Simulation summary

Q: What does r2SCAN give for polar orthorhombic (Pca21) ZrO₂ with Sr on 6.25% of the cation sites and compensating vacancies on 3.12% of the O sites ((001) film, equibiaxial strain +2%, one SQS realization, cell contents Zr₃₀Sr₂O₆₂) (remark: not checked against measurements)?
A: The lattice constant a is 5.416 Å, the lattice constant b is 5.180 Å and the lattice constant c is 5.092 Å.

Task: estimate the r²SCAN+rVV10 result for the reaction Al-O + H2O → Al-OH + H-O of one molecule with one Al-O bond in amorphous Zr₂Al₂O₇ network (at one 1.81 Å bond picked for a low transition state, with the attacked Al bonded to 5 O, and the leaving O to 1 Al and 2 Zr at angles of 101° and 125° to the bond, at the transition state) (remark: a learned potential made the glass; other bonds change too; the attacked bond doesn't fully break).
Answer: imaginary wavenumber with the rest of the glass held still 529 cm-1, distance from the attacked Al to the leaving O 1.92 Å, distance from the attacked Al to the molecule's O 2.07 Å, distance from the molecule's O to the transferred H 1.14 Å and distance from the leaving O to the transferred H 1.30 Å

Task: estimate the r²SCAN-D4//ωB97X-D3(BJ) result for the gas-phase dissociation SiHMe(OEt)2 → SiHMe(OEt) + OEt (remark: not checked against measurements; a structure keeps a stray imaginary mode).
Answer: bond dissociation energy at 0 K 4.73 eV

Task: estimate the rev-vdW-DF2 on r²SCAN+rVV10 geometries result for one Cs atom on free-standing pristine monolayer 1T-TiS2 (remark: not checked against measurements).
Answer: barrier to pass through the sheet from where it lands 7.52 eV

Q: What does HSEsol give for a substitutional tin impurity at the indium site neighboring a vacancy on the gallium sublattice in InGaZnO₄ (#10) (ordered-cation model, ground-state structure for each q) (remark: the supercell may bias an open shell's anisotropy; not checked against measurements)?
A: The lowest principal value of the elastic dipole (positive if it expands the crystal) (charge -1, Fermi level at the valence band top) is -0.1 eV, the middle principal value of the elastic dipole (positive if it expands the crystal) (charge -1, Fermi level at the valence band top) is 3.8 eV and the highest principal value of the elastic dipole (positive if it expands the crystal) (charge -1, Fermi level at the valence band top) is 6.0 eV.

Q: What does a collision-limit estimate on r²SCAN-D4//PBE0-D3(BJ) give for the gas-phase reaction [HfH4]2 → 2 HfH4 (remark: not checked against measurements)?
A: The log10 of an upper bound on the high-pressure rate constant in s⁻¹ (200 °C) is -2.7, the log10 of an upper bound on the high-pressure rate constant in s⁻¹ (300 °C) is 0.5 and the log10 of an upper bound on the high-pressure rate constant in s⁻¹ (400 °C) is 2.8.

Q: What does rev-vdW-DF2 give for the reaction CH3CH2CH2* → CH3CH2CH* + H* on Mo/N-terminated β-Mo2N(001) (remark: this method missed its lab check)?
A: The activation barrier from the adsorbed reactant is 0.55 eV.

Task: estimate the transition-state theory on HSE06-D3(BJ)//r²SCAN+rVV10 result for the reaction MoHOBr2* + H2 → MoH2Br2(OH)* on Si(100)-(2×1), with one H on each dimer atom, carrying the product of MoO2Br2 → MoOBr2(H)* + O* (with what it took from the surface in brackets) (1.18 nm² surface unit cell, gas-phase pressure of 10 Pa) (remark: not checked against measurements; a higher saddle may lie on the way; with estimated vibrations).
Answer: log10 of the rate constant of the reaction from the adsorbed state in s⁻¹ (250 °C) -4.6

Q: What does LDA on PBEsol geometries give for antisite disorder in LiAl (Fd-3m) (long-range order parameter 0.75, where 1 is ordered and 0 random)?
A: The density of states at the Fermi level is 0.24 states/(eV atom) and the energy above the perfect crystal is 0.048 eV/atom.

Task: estimate the r2SCAN result for InP (#216) ([110] compression with full transverse and shear relaxation) (remark: on a k-mesh that may miss the band edges).
Answer: computed band gap (at 0% compressive strain) 1.02 eV, computed band gap (at 0.8% compressive strain) 1.00 eV, computed band gap (at 2% compressive strain) 0.96 eV, computed band gap (at 4% compressive strain) 0.86 eV, computed band gap (at 6% compressive strain) 0.72 eV and computed band gap (at 8% compressive strain) 0.54 eV

Q: What does ωB97M-V without VV10//ωB97X-D3(BJ) give for gaseous Ir(MeCp)(CO) (name: carbonyl(methylcyclopentadienyl)iridium) (remark: a ground state's spin is unsure)?
A: The dipole moment is 3.27 D.

Task: estimate the HSE06 ΔSCF on r²SCAN+rVV10 geometries result for a surface Y atom (bonded to 4 O and 3 F; 1.3 Å below the surface's top heavy atom; one of 8 alike) of bixbyite-phase Y₂O₃ (111) surface after fluorination (9.3 × 10¹⁴ F atoms/cm²) (remark: its lab check passed, but had no case like this; one of several forms of this termination; its calibration, in a metal, may not carry over; less sure for a transition metal in a compound).
Answer: core-level Y 3d5/2 binding energy (from the vacuum level, calibrated to one measured line) 162.02 eV

Task: estimate the r²SCAN+rVV10 result for the P21/c monoclinic phase of HfO₂ with Be dopants at 9.38% of cation sites and charge-neutralizing O vacancies at 4.69% of sites (fully relaxed, single Hf₂₉Be₃O₆₁ SQS).
Answer: effective coordination number of Be 3.0, mean bond length of Be 1.553 Å, effective coordination number of Hf 6.5, mean bond length of Hf 2.116 Å, effective coordination number of O 3.0 and mean bond length of O 2.037 Å

Q: What does HSE06 give for a substitutional magnesium impurity at the gallium site neighboring an interstitial hydrogen atom in β-Ga₂O₃ (charge +1, spin 1/2, on the Ga site with 6 O at a mean 2.00 Å, about C1 symmetry, nucleus: Ga with 6 O at 1.93 to 2.11 Å, 2.11 Å from the atom with the most spin) (remark: the isotropic part lacks core polarization)?
A: The principal ⁶⁹Ga hyperfine value (smallest in size) is -37.6 MHz, the principal ⁶⁹Ga hyperfine value (middle in size) is -38.3 MHz and the principal ⁶⁹Ga hyperfine value (largest in size) is -39.0 MHz.

Q: What does HISS give for O vacancy with 2 added H atoms near the amorphous HfO₂/amorphous SiO₂ interface (within non-crystalline HfO₂, 0.3 Å from interface no. 1) (remark: one site in one model; a metastable level in HSE06; the passivant doesn't stay bonded at the defect; a nearby site is lower; a lower state of another sort isn't counted; an unsure charge correction; the same calculation in HSE06 missed its lab check)?
A: The transition level above valence band of amorphous HfO2 (+4/+3) is 4.86 eV.

Q: What does B2GP-PLYP-D3(BJ)//ωB97X-D3(BJ) give for the gas-phase dissociative ionization e⁻ + CuCl(C2Me2) → CuCl + MeC≡CMe⁺ + 2 e⁻ (C2Me2: 2-butyne) (remark: not checked against measurements)?
A: The thermochemical threshold energy at 0 K is 11.24 eV.

Task: estimate the r2SCAN result for the Σ11 (77-1)/(-5-57)[1-10] asymmetric tilt grain boundary in rock-salt MgO.
Answer: shortest Mg-Mg distance 2.50 Å, shortest Mg-O distance 1.86 Å and shortest O-O distance 2.68 Å

Task: estimate the PBE0-D3(BJ)//ωB97X-D3(BJ) result for the gas-phase ion-pair formation e⁻ + SiMe3(OMe) → SiMe2(OMe)⁺ + CH3⁻ + e⁻ (remark: not checked against measurements).
Answer: thermochemical threshold energy at 0 K 9.93 eV

Q: What does HSE06-D3(BJ)//r²SCAN+rVV10 give for the ligand transfer F* + Zn(C2H5)2 → C2H5* + ZnF(C2H5), which hands C2H5 to a top Zn atom (originally bonded to 4 F and 1 O) on F-terminated wurtzite ZnO(101̄0) with 11.9 F/nm² (1.34 nm² slab cell) (remark: r2SCAN+rVV10 missed its lab check on barriers; its electronic state is in doubt; other bonds change too; the saddle may be that of another motion; the surface is metastable, as it has a lower form)?
A: The activation barrier (from the adsorbed state) is 0.19 eV and the overall barrier (largest rise from any state to a later one, desorption included) is 0.90 eV.

Q: What does HSE06 ΔSCF on r²SCAN geometries give for a substitutional cadmium impurity at the aluminum site in AlN (charge -1, atom: N with 3 Al at 1.83 to 1.84 Å and 1 Cd at 2.17 Å, 2.2 Å from the defect) (remark: such values missed their lab check)?
A: The core-level N 1s binding-energy shift (relative to the perfect crystal) is -1.18 eV.

Q: What does r²SCAN-D4//ωB97X-D3(BJ) give for the gas-phase dissociation Ru(CO)4(thf) → Ru(CO)4 + THF (thf: tetrahydrofuran) (remark: not checked against measurements)?
A: The bond dissociation energy at 0 K is 0.71 eV.

Q: What does ωB97M-V/SMD//B3LYP-D4 give for the aqueous cleavage of the Hf-O bond of Hf(OH)3-OZr(OH)3 (a cluster model of doped or mixed HfO2) by HF2⁻ (3 further explicit waters, etchant at 1 mol/L, a path on which the metal first binds the new group) (remark: this method missed its lab check; the metal has fewer neighbors than in many solids, so may react far more easily than its film; the metal may hold too few waters; ωB97M-V's barriers on metals are below measured ones; forms with a further bridge, which can be much lower, were left out)?
A: The Gibbs energy barrier at 25 °C (largest rise from the reactants or any minimum reached first) is 58.2 kJ/mol and the log10 of the Eyring rate per bond in s⁻¹ (25 °C, 1 mol/L of etchant) is 2.6.

Q: What does r²SCAN+rVV10 give for W adatom on a free-standing 1T-SnS₂ monolayer with a nearest-neighbour S divacancy across the layer, one vacancy in the top and one in the bottom face (remark: not checked against measurements; a trap on the path costs more to leave)?
A: The barrier to pass through the sheet from where it lands is 1.47 eV.

Task: estimate the r2SCAN result for layered hexagonal (held flat) AlN with Sc on 25% of the cation sites (stress-free, one quasi-random Al36Sc12N48 cell) (remark: not checked against measurements).
Answer: energy relative to the wurtzite phase 122.3 meV per formula unit